Simulation summary

TaPdNiTe3, isolated sheet by AM05 (remark: doubtful) => near-Fermi-level density of states (DOS, window half-width ≈ 0.4 eV) 0.452 states/eV per atom
NaAg2AsO4 in I-42m, No. 121 by LDA => hole effective mass (harmonic mean over directions) 2.835 m_e
AlNbCN(11-20) slab in P3m1, No. 156, 8.1 Å thick film by HSE06 => theoretical bandgap 0.00 eV
GeBi4STe6 in P-3m1, No. 164, Sn_Bi center (next to 6 Te), 1 out of 12 by r2SCAN+rVV10 => a-axis lattice constant 4.291 Å, unit-cell edge length c 24.02 Å, mean distance between the dopant and its 6 nearest neighbours 3.103 Å, relative change in volume per atom -0.826 %
Sr2MoAgO6 in C2/m, No. 12 by r²SCAN => formation enthalpy -2.27 eV/atom
InAl3P4 in P-4m2, No. 115 by r²SCAN => a-axis lattice constant 3.941 Å, unit-cell edge length c 11.16 Å
AlGa3Te2SSe in Cm, No. 8 by LDA => electron band mass 0.16 m_e
Ca2NbN3(001) slab in C2/c, No. 15, 5.3 Å thick film by r²SCAN => E_vac − E_VBM 3.51 eV
LiAuC2(11-20) slab in P-6m2, No. 187, 16.9 Å thick film by PBEsol => E_vac − E_VBM 5.96 eV
MgPtPdAg in Pmmm, No. 47, neutral V_Ag center, supercell of 32 atoms by r²SCAN => average outward breathing displacement of the defect's nearest neighbours -0.056 Å, largest host-atom relaxation distance 0.099 Å
Cs3K2AuAs2, film, in (11-20) orientation,, around 9 Å in thickness, indices relative to the ordered structure's axes, outermost Au exchanged for In by rev-vdW-DF2 => workfunction 2.69 eV
K2PtH4 in P42/mnm, (100) surface, 13.9 Å film by HSE06 => E_vac − E_VBM 5.48 eV
In2S3 in R-3c, Au substituting for In, 1 in 12 by r²SCAN => substitution energy 2.85 eV
Pb4MgSeS4 in I4/m, No. 87 by r²SCAN => electron band mass 0.25 m_e
L21 NbRu2Al, Ag_Nb center, 1 out of 8 by r²SCAN => a-axis lattice constant 6.150 Å, mean distance between the dopant and its 8 nearest neighbours 2.687 Å, relative change in volume per atom -0.221 %
ZrAu2(110) slab in I4/mmm, No. 139, 7.5 Å thick film by PBEsol => surface formation energy 1.33 J/m²
FeNiGa6 in Pmn2_1, No. 31 by SCAN+rVV10 (remark: doubtful: it includes the strain energy of another functional's geometry) => NiGa3–FeGa3 mixing energy (P42/mnm endmembers as reference) -8.719 meV per atom
Ag3Zn3Al2 in C2/m, No. 12, neutral Al_Ag center (14-fold site), supercell of 32 atoms by LDA => near-Fermi-level density of states (DOS, window half-width ≈ 0.4 eV) 0.247 states/eV per atom
Ba2Bi in I4/mmm, No. 139 by LDA => near-Fermi-level density of states (DOS, window half-width ≈ 0.2 eV) 0.544 states/eV per atom
V18CuNi2P3 in P3, No. 143 by vdW-DF2 (remark: doubtful: it includes the strain energy of another functional's geometry) => V6NiP–V6CuP mixing energy (P3 endmembers as reference) -0.534 meV per atom
TiVO4 in Pmc2_1, No. 26, neutral Vac_V center, supercell of 24 atoms by r2SCAN+D3(BJ) => total magnetic moment per cell 1 μ_B, maximum site-projected spin moment 0.769 μ_B
Pd4In3Al in R3, No. 146, neutral Pd_Al center, supercell of 32 atoms by r2SCAN+rVV10 => near-Fermi-level density of states (DOS, window half-width ≈ 0.4 eV) 0.364 states/eV per atom
Cu4MnTe4 in I-42m, No. 121, Bi_Te center, 1 out of 16 by PBEsol => near-Fermi-level density of states (DOS, window half-width ≈ 0.4 eV) 0.449 states/eV per atom, near-EF spin polarization 26.60 %, total magnetic moment per cell 12.68 μ_B, maximum site-projected spin moment 3.588 μ_B
CoCu2Al8 in C2/m, (001) surface, 14.9 Å film by vdW-DF-C09 => workfunction 4.08 eV
Co7Pd4Ni3 in P3m1 by r²SCAN => elastic stiffness coefficient c13 127.4 GPa, elastic stiffness coefficient c33 328.1 GPa, elastic stiffness coefficient c44 47.51 GPa, maximum site-projected spin moment 2.052 μ_B, Poisson's ratio (Voigt–Reuss–Hill average) 0.342
La2PtSi2 in C2/m, No. 12 by HSE06 => near-Fermi-level density of states (DOS, window half-width ≈ 0.2 eV) 0.368 states/eV per atom
Hf2Pd9Sn in P4/mmm, No. 123, Ag_Pd center (site 1 of 4), 1 out of 18 by HSE06 (remark: doubtful: it includes the strain energy of another functional's geometry) => substitution energy 1.29 eV
YbPt2B in P6_222, No. 180, neutral V_Yb center, supercell of 36 atoms by BEEF-vdW => near-Fermi-level density of states (DOS, window half-width ≈ 0.4 eV) 0.382 states/eV per atom
Ca2FeN2(001) slab in C2/m, No. 12, 22.5 Å thick film by HSE06 (remark: not the ground state; doubtful: it includes the strain energy of another functional's geometry) => surface formation energy 1.30 J/m²
Ag2CdGeS4(100) slab in I-42m, No. 121, 11.2 Å thick film by HSE06 => E_vac − E_VBM 6.83 eV
ZrIrPdAl in F-43m by PET-OMat-S (machine-learned potential) (remark: without LO-TO splitting) => ω_max(Γ) 245 1/cm
Ca2MgCo2 in C2/m, No. 12 by HISS => theoretical bandgap 0.00 eV